Formula	Case	Functional	Remark	Atomic s spin population ρs in the PAW sphere [electrons]	p-orbital spin population in the atom's PAW sphere [electrons]	net spin of d character in the atom's projector augmented-wave sphere [electrons]
amorphous InGaZnO₄ with a low mass density of 4.75 g cm⁻³	In atom (neighbours O at 2.09, 2.09, 2.14, 2.16 and 2.52 Å; nearest metal Ga at 3.12 Å; 2.36 Å from the defect) at an O vacancy holding one H (charge 0; as H on metal; the missing O was bonded to 2 In and 1 Ga; nearest metals Ga at 1.8 Å, In at 2.2 Å, In at 2.4 Å, Ga at 3.3 Å and Zn at 3.3 Å)	LAK on r2SCAN geometries	a learned potential made the glass; it may ionize in a larger cell; this form is never the stable one in HSE06	0.024	0.007	0.002